Within DFT (LDA), MoSi2-type Au2Al (+1.6% uniaxial strain along [110]) is found to have a DOS within ~0.2 eV of EF of 0.237 states/eV per atom, a Fermi velocity averaged over the Fermi surface of 11.57 10⁵ m/s, an E_strain of 1.488 meV atom⁻¹ and a σ (uniaxial, tension positive) of 1.725 GPa. Al2NiSi (space group P63/mmc) (on the lattice of Mg2NiSi) was studied in HISS, where its DOS within ~0.2 eV of EF equals 0.462 states/eV per atom. InGaSb2 (space group R3m) was studied in DFT-r2SCAN, where its DOS within ~0.2 eV of EF equals 0.021 states/eV per atom. Within DFT-HSE06, Sn7C (space group P-43m) (+4.5% shear strain between [001] and [110]) is found to have a DOS within ~0.2 eV of EF of 0.183 states/eV per atom, an E_strain of 6.108 meV atom⁻¹ and a shear stress of 1.495 GPa. Within DFT-PBEsol, La3PS2 (space group Immm) is found to have a DOS within ~0.2 eV of EF of 0.431 states/eV per atom, a Voigt–Reuss–Hill shear modulus of 46.36 GPa, a Young's modulus (Voigt–Reuss–Hill average) of 117.8 GPa, an isotropic Poisson ratio (VRH) of 0.271, an isotropic aggregate VP of 5.126 km s⁻¹ and an isotropic aggregate VS of 2.873 km s⁻¹. Within HISS, trigonal Cu3Ir4Sn2 (space group P-3m1, #164) (on the lattice of Cu3Ir4Ge2) is found to have a DOS within ~0.2 eV of EF of 0.341 states/eV per atom. cubic TiVZn4 (space group F-43m, #216) was studied in r²SCAN-L (remark: not the ground state), where its DOS within ~0.2 eV of EF equals 0.705 states/eV per atom and its spin polarisation of the electronic states near the Fermi level equals -61.91 %. tetragonal ZrPtCu2 (space group P4/mmm, #123) was studied in DFT-HSE06, where its DOS within ~0.2 eV of EF equals 0.804 states/eV per atom. tetragonal V2Se (space group P4/nmm, #129) was studied in SCAN+rVV10, where its DOS within ~0.2 eV of EF equals 0.741 states/eV per atom. rhombohedral Hf2ZnN (space group R-3m, #166) was studied in mBEEF, where its DOS within ~0.2 eV of EF equals 0.378 states/eV per atom and its Fermi velocity averaged over the Fermi surface equals 4.583 10⁵ m/s. trigonal Nb4W2Mo3 (space group P-3m1, #164) was studied in DFT-PBEsol, where its DOS within ~0.2 eV of EF equals 0.509 states/eV per atom, its Voigt–Reuss–Hill shear modulus equals 97.86 GPa, its Young's modulus (Voigt–Reuss–Hill average) equals 258.9 GPa, its elastic tensor component C11 equals 367.4 GPa, its elastic tensor component C12 equals 177.3 GPa and its elastic tensor component C13 equals 188.1 GPa. ZrN (space group R3m) was studied in r²SCAN-L, where its DOS within ~0.2 eV of EF equals 0.114 states/eV per atom. monoclinic Ga3AlNSb3 (space group Cm, #8) was studied in DFT-PBEsol, where its DOS within ~0.2 eV of EF equals 0.190 states/eV per atom. Within r²SCAN+SOC, orthorhombic TiV2Ga3 (space group Cmmm, #65) (+2.4% uniaxial strain along [010]) is found to have a DOS within ~0.2 eV of EF of 0.488 states/eV per atom, an E_strain of 2.790 meV atom⁻¹ and a σ (uniaxial, tension positive) of 2.732 GPa. Within DFT-r2SCAN, MoCuNi2 (space group I4/mmm) (on the lattice of MoPtNi2) is found to have a DOS within ~0.2 eV of EF of 0.723 states/eV per atom, a Fermi velocity averaged over the Fermi surface of 2.296 10⁵ m/s, a spin polarisation of the electronic states near the Fermi level of 37.21 %, a largest on-site spin moment of 0.457 Bohr magnetons, a polarization-averaged intraband plasma energy of 3.006 eV and a bare in-plane plasma frequency ωp,ab of 3.190 eV. rhombohedral ZrSn2Te6 (space group R-3, #148) was studied in r²SCAN+D3(BJ), where its DOS within ~0.2 eV of EF equals 0.630 states/eV per atom.